* hexagonal NbW2MoTe8 (space group P-6m2): LDA density of states within about 0.4 eV of the Fermi level 0.279 states/eV per atom
* WMoTe4 (space group P21/m), +1.6% biaxial strain in the (001) plane, other dimensions held: PBEsol density of states within about 0.4 eV of the Fermi level 0.351 states/eV per atom